Crystal  Symmetry  System  Functional  Remark  Result
AuMg2  Pnma, no. 62  neutral interstitial Mg, supercell size: 24 atoms, chemical potential limit: Mg-rich  DFT-r2SCAN  doubtful: the cell, or its vacuum, may be too small for this result  E_form 1.6 eV
CuPbF6  P-1  neutral Pb vacancy, 32-atom cell  r²SCAN0  doubtful: a missing or small moment may come from starting with too little spin, or none  net μ_spin per cell 4 μ_B; maximum site-projected spin moment 1.288 μ_B
K2CaSn2S4  C2/m  -  DFT-PBEsol  -  compression modulus 20 GPa
(0001)-oriented Cd2EuSb2 surface  P-3m1, no. 164  22.3 Å thick  PBEsol+SOC  doubtful  density of states within about 0.2 eV of the Fermi energy 0.855 states/eV per atom
Sc6ZrSe8  I4/mmm  Te substituting for Se (6-fold site), 1 in 16  DFT-r2SCAN  -  density of states within about 0.4 eV of the Fermi energy 0.555 states/eV per atom
Pt2NiCu3  I41/amd  -  DFT-HSE06  -  calculated E_gap 0.0 eV
In2Pt5Rh  Pbam, no. 55  neutral Pt on the Rh site, 32 atoms per supercell, pure elements as reference  MS-PBEl  doubtful: it includes the strain energy of another functional's geometry  E_form -0.3 eV
Al6IrSi2  P31m, no. 157  -  DFT-r2SCAN  doubtful  density of states within about 0.4 eV of the Fermi energy 0.243 states/eV per atom
CNNb2  Cmc2_1, no. 36  -  SevenNet-0 (machine-learned potential)  -  average volume per atom 12 Å^3/atom
AgPd2V  P4/mmm, no. 123  Cu on the Pd site, substitution level 1/16  DFT-r2SCAN  -  ΔE_sub 0.6 eV
Cu4RhSc  F-43m, no. 216  Hf on the Sc site, substitution level 1/4  rev-vdW-DF2  doubtful: it includes the strain energy of another functional's geometry  ΔE_sub 0.0 eV
AgBa2NRh  P4/mmm, no. 123  -  optB88-vdW  -  density of states within about 0.4 eV of the Fermi energy 0.430 states/eV per atom; shear modulus (VRH average) 28.76 GPa; modulus of elasticity (Hill average) 74.18 GPa; elastic stiffness coefficient c11 95.58 GPa; elastic stiffness coefficient c12 21.25 GPa; elastic stiffness coefficient c13 26.83 GPa